## pristine Pt(111), ordered monolayer of the amine C4H11N (R-NH2 → RNH2*, R = butyl), 4.28 molecules per nm², 2 per cell
BEEF-vdW on rev-vdW-DF2 geometries results
remark: this kind of calculation missed its lab check; such changes were mostly too negative
WF shift vs. uncoated substrate: -3.33 eV

## bare GeO$_{2}$(110) in the rutile structure, ordered monolayer of the carboxylic acid C9H18O2 (R-COOH → RCOO* + H*, R = octyl, H* on a surface anion), 4.2 molecules per nm², 3 per cell
rev-vdW-DF2 results
remark: this kind of calculation missed its lab check; sensitive to the slab's thickness; such changes were mostly too negative; protons moved, so the layer isn't quite the equation's product
coating-induced work function change Δφ from the vacuum level shift under flat-band conditions: -2.49 eV

## unfunctionalized TiN(100), ordered monolayer of the carboxylic acid C19H38O2 (R-COOH → RCOO* + ½ H2, R = octadecyl), 3.2 molecules per nm², 2 per cell
r²SCAN+rVV10 on rev-vdW-DF2 geometries results
remark: this kind of calculation missed its lab check; such changes were mostly too negative
WF shift vs. uncoated substrate: 0.27 eV

## pristine anatase TiO$_{2}$(101), ordered monolayer of the alcohol C10H5F17O (R-OH → RO* + H*, R = 1H,1H,2H,2H-perfluorodecyl, H* on a surface anion), 2.07 molecules per nm², 2 per cell
r²SCAN+rVV10 on rev-vdW-DF2 geometries results
remark: this kind of calculation missed its lab check; such changes were mostly too negative
coating-induced work function change Δφ from the vacuum level shift under flat-band conditions: -0.69 eV

## bare tetragonal SrTiO3(001), SrO-ended, ordered monolayer of C6H6O (R-OH → RO* + H*, R = phenyl, H* on a surface anion), 2.2 molecules per nm², 2 per cell
rev-vdW-DF2 results
remark: this kind of calculation missed its lab check; such changes were mostly too negative
coating-induced work function change Δφ from the vacuum level shift under flat-band conditions: 1.69 eV

## pristine Ir(111), ordered monolayer of the amine C8H19N (R-NH2 → RNH2*, R = octyl), 5.24 molecules per nm², 1 per cell
BEEF-vdW on rev-vdW-DF2 geometries results
remark: this kind of calculation missed its lab check; such changes were mostly too negative
WF shift vs. uncoated substrate: -3.60 eV

## bare AlN(10-10), ordered monolayer of the amine C12H27N (R-NH2 → RNH2*, R = dodecyl), 4.32 molecules per nm², 2 per cell
r²SCAN+rVV10 on rev-vdW-DF2 geometries results
remark: this kind of calculation missed its lab check; such changes were mostly too negative; protons moved, so the layer isn't quite the equation's product
coating-induced work function change Δφ from the vacuum level shift under flat-band conditions: -0.56 eV

## unfunctionalized RuAl(110), ordered monolayer of the sulfonic acid C8H18O3S (R-SO3H → RSO3* + ½ H2, R = octyl), 3.19 molecules per nm², 2 per cell
BEEF-vdW on rev-vdW-DF2 geometries results
remark: this kind of calculation missed its lab check; r2SCAN+rVV10's magnetism here may be an artefact; such changes were mostly too negative
WF shift vs. uncoated substrate: -2.00 eV